Calculated properties

compound; symmetry; system; method; remark; result
initially bare Ni(111), after adsorbing 1.6 H per nm²; -; 0.62 nm² cell; r2SCAN+rVV10; -; "average Bader charge of added H at an fcc hollow site, bonded to 3 Ni -0.29 e; mean bond length d_H–Ni of an fcc-site H adatom bonded to 3 Ni 1.699 Å"
wurtzite GaN with Mg on 12.5% of the cation sites and Ti on 12.5% of the cation sites; -; stress-free, one quasi-random Ga36Mg6Ti6N48 cell, uniform polarization reversal through the layered hexagonal structure; DFT-r2SCAN; "the same calculation in r2SCAN+rVV10 missed its lab check; real films switch at far lower fields"; "homogeneous-switching coercive field from the path's steepest slope, forward 28.3 MV/cm; Ec,int from the path's maximum slope, backward direction 29.0 MV/cm"
an isolated pair of neutral Cr and Pb atoms; -; lowest electronic state found, head-on collision, by centre-of-mass energy; scalar-relativistic Hartree-Fock; not checked against measurements; "distance of closest approach r0 at E = 300 eV 0.900 Å; distance of closest approach r0 at E = 1000 eV 0.658 Å; distance of closest approach r0 at E = 3000 eV 0.4734 Å"
hydroxylated α-cristobalite SiO2(101) (4.9 OH/nm², single silanols); -; "etch step (*O)2SiF2 + SF4(g) → (*O)SiF3 + *OSF3 (SF4 breaking the Si-O back bond; once the site has reacted with 1 HF), supercell cross-section 1.63 nm²"; r2SCAN+rVV10; -; "bond length d_Si–F in the product for the bond formed in the reaction 1.57 Å; bond length d_O–S in the product for the bond formed in the reaction 1.72 Å"
gas-phase reaction AsMe2(iPr) → AsMe2 + iPr; -; -; a collision-limit estimate on CCSD(T)//PBE0-D3(BJ); not checked against measurements; "log₁₀ of the upper-bound high-pressure-limit rate coefficient in s⁻¹ at 200 °C -8.3; log₁₀ of the upper-bound high-pressure-limit rate coefficient in s⁻¹ at 300 °C -3.4; log₁₀ of the upper-bound high-pressure-limit rate coefficient in s⁻¹ at 400 °C 0.1"
interstitial Ir solute atom in hydrogenated amorphous silicon carbonitride SiCN:H (39% H); -; q = +1 e, averaged over the simulation cells; DFT-r2SCAN; the glass is a bond-switching model; "Bader charge of Ir at the transition state of migration -0.34 e; transition-state total magnetic moment for migration 0 μ_B; distance between Ir and the closest neighboring atom in the activated state of migration 1.64 Å; network deformation energy of the glass in the activated state of the diffusion hop 6.73 eV"
CuAu-ordered Ga0.5Al0.5As; -; Cr at an interstitial site, ordered alloy; r2SCAN with HSE06 band edges; a lower state may be missing; "highest stable charge state 1 e; lowest stable charge state 0.00 e"
amorphous 2:1:1 indium-gallium-zinc oxide; -; Zn atom (bonded to 4 O at 1.90 to 2.08 Å), pristine, quenched model 7; LAK on r2SCAN geometries; "such values missed their lab check; a learned potential made the glass"; C_Q (e²qQ/h) of ⁶⁷Zn -21.4 MHz
single O-for-Ir substitution 3.5 Å under the terminating Si plane of IrSi(011); -; off-site relaxation of O, indices for a cell with b < a < c; BEEF-vdW on rescaled rev-vdW-DF2 geometries; the same calculation in rev-vdW-DF2 missed its lab check on pure metals; E_sub (O from H2O(g) − H2(g), Ir to Ir(s)) 2.10 eV
isolated Ir adatom at an W-alloyed B-type step edge on Ir(111) (W in alternate edge sites); -; -; RPBE; "the same calculation in r2SCAN+rVV10 missed its lab check on barriers; the added element's arrangement is assumed"; "energy barrier for adatom hops across the upper terrace 0.550 eV; Ea for hopping along the step foot 1.135 eV; barrier for adatom descent by rolling over the step edge, from the upper-edge site 0.324 eV; Ehrlich–Schwoebel barrier for hopping (step-descent saddle energy minus terrace saddle energy) -0.976 eV; step-descent barrier by exchange, from the upper step edge 0.893 eV; additional step-edge barrier for exchange descent, taken as descent saddle energy minus terrace saddle energy -0.407 eV"
TaRhTe4; Pmn21, orthorhombic; r²SCAN geometry, a < b < c setting; r2SCAN + Boltzmann transport with a constant relaxation time; "this method missed its lab check on Hall coefficients for a constant mean free path; without dispersion, so weakly bound layers or chains may lie too far apart; its Fermi surface is small, so slight doping could change this greatly; so anisotropic that a polycrystal's value can lie far from the mean"; "295 K ordinary Hall coeff. (low field, B along a, − for electrons, + for holes) 333 ×10⁻¹⁰ m³/C; ordinary low-field Hall coefficient RH for B ∥ b at 295 K (negative for electrons) 141 ×10⁻¹⁰ m³/C; RH (ordinary, B → 0, B ∥ c, T = 295 K, negative if electron-like) -47.3 ×10⁻¹⁰ m³/C; direction-averaged ordinary low-field Hall coefficient RH at 295 K (negative for electrons) 142 ×10⁻¹⁰ m³/C"
reactant complex (RC) of the oxidative addition Pt(CH3)2(g) + N2H4(g) → Pt(CH3)2(NH2)2(g); -; calculated as a singlet; ωB97X-D3(BJ); -; "entropy difference ΔS vs. free reactants (298 K, 1 bar) -150.8 J/(mol K); Hirshfeld charge of the first reactant fragment -0.18 e"
NHNH* on Rh(211); -; -; optB88-vdW//rev-vdW-DF2; the same calculation in rev-vdW-DF2 missed its lab check; "E_ads (negative if bound) -2.53 eV; E_f (vs. NH3(g), H2(g)) 0.64 eV"
gaseous Ir(C2H4); -; name: (ethylene)iridium; ωB97M-V without VV10//ωB97X-D3(BJ); -; net dipole moment 0.67 D
monoclinic HfO2; P21/c; P on O's site, threefold O site, charge +5, P relaxed off the site, like an interstitial beside a vacancy, no free-carrier scattering, 1e20 defects/cm³, averaged over directions; r2SCAN + T-matrix and Boltzmann transport; "this method missed its lab check on dopants that give free carriers; the defect's scattering is probably a little low; the host's anharmonic force constants fit less well than usual"; "lattice thermal conductivity reduction at 300 K 33 %; defect-induced thermal resistivity at 300 K 37 m K/kW"
amorphous 2:1:3 indium-gallium-zinc oxide; -; "Ga atom (bonded to 5 O; 3.15 Å from the defect) at an O vacancy holding two H (charge +2; as one H on metal and a hydroxyl; the missing O was bonded to 1 In and 3 Zn; nearest metals Zn at 1.7 Å, Zn at 2.2 Å, Zn at 2.2 Å, In at 2.5 Å and Zn at 3.0 Å)"; DFT-r2SCAN; "such values missed their lab check; a learned potential made the glass"; "⁷¹Ga NMR quadrupolar coupling parameter C_Q 7.6 MHz; asymmetry parameter η of the electric field gradient tensor 0.32"